When As on Si's site in β-Si3N4 (P63/m) (charge -2, spin 1/2, about C1 symmetry, nucleus: N with 3 Si at 1.72 to 1.75 Å, 3.06 Å from the atom with the most spin) is calculated with DD-PBE0 on HSE06 geometries (remark: this charge is never the stable one), the isotropic ¹⁴N hfcc is 5.80 MHz, the nitrogen-14 anisotropic hyperfine parameter (A∥ − a)/2 is 1.86 MHz, the e²Qq/h (¹⁴N) is -2.43 MHz and the Voronoi spin population of the atom is 0.048 electrons.
We ran PBEsol on HSE06 geometries on an arsenic atom occupying a nitrogen lattice site in wurtzite aluminium nitride (charge +2, spin 1, about Cs symmetry, nucleus: N with 4 Al at 1.84 to 1.90 Å, 3.28 Å from the atom with the most spin, mean of 2 alike) and found that its isotropic ¹⁴N hfcc is 1.72 MHz, its nitrogen-14 anisotropic hyperfine parameter (A∥ − a)/2 is 1.50 MHz, its e²Qq/h (¹⁴N) is -0.22 MHz and its Voronoi spin population of the atom is 0.057 electrons.
When Mn on Ga's site in wurtzite GaN (P63mc) (charge 0, spin 2, about C3v symmetry, nucleus: N with 1 Mn at 1.91 Å and 3 Ga at 1.97 to 1.98 Å, 1.91 Å from the atom with the most spin) is calculated with HSE06, the isotropic ¹⁴N hfcc is -4.04 MHz, the nitrogen-14 anisotropic hyperfine parameter (A∥ − a)/2 is -1.85 MHz, the e²Qq/h (¹⁴N) is 0.96 MHz, the η is 0.00, the Voronoi spin population of the atom is -0.095 electrons and the s-orbital spin population in the atom's PAW sphere is -0.008 electrons.
When the hydrogen interstitial in cubic boron nitride (charge 0, spin 1/2, about C3v symmetry, nucleus: N with 1 H at 1.05 Å and 3 B at 1.52 Å, 2.36 Å from the atom with the most spin) is calculated with HSE06, the isotropic ¹⁴N hfcc is 58.6 MHz, the nitrogen-14 anisotropic hyperfine parameter (A∥ − a)/2 is 10.6 MHz, the e²Qq/h (¹⁴N) is 0.24 MHz, the η is 0.00, the Voronoi spin population of the atom is 0.163 electrons and the s-orbital spin population in the atom's PAW sphere is 0.020 electrons.
We ran DD-PBE0 on HSE06 geometries on a defect pair of a silicon vacancy and a fluorine atom occupying an oxygen lattice site in sinoite (disilicon dinitride oxide) (charge -2, spin 1/2, about C1 symmetry, nucleus: N with 2 Si at 1.62 Å, 3.11 Å from the atom with the most spin) and found that its isotropic ¹⁴N hfcc is 7.72 MHz, its nitrogen-14 anisotropic hyperfine parameter (A∥ − a)/2 is 1.39 MHz and its Voronoi spin population of the atom is 0.026 electrons.